First-principles data

Crystal & Space group & Method & Remark & Result \\
\hline
Ho$_3$W$_2$B$_{10}$ & P6/mmm & DFT-PBE & 4f moments left out & magnetic moment 0.00 μB per atom \\
Mn$_2$VF$_6$ & P4$_2$/mnm & DFT-r2SCAN & - & energy above competing phases 2 meV/atom \\
NaRh$_4$S$_8$ & R3m & DFT-r2SCAN & the magnetic order is undecided & largest atomic moment 0.19 μB; magnetisation 0.07 T; size of the spin polarisation at Fermi level 53 %; lead of parallel spins over the best other order 0.0 meV per magnetic atom \\
KNO & P2$_1$/c & r2SCANh & - & computed least direct gap 3.83 eV; density 2.46 g/cm³; energy above competing phases 13 meV/atom \\